First-principles data

[LDA against the same structure relaxed again] bcc tantalum metal, compare: structure: LDA energy above the lower-energy polymorph in the trial report = -28 meV per atom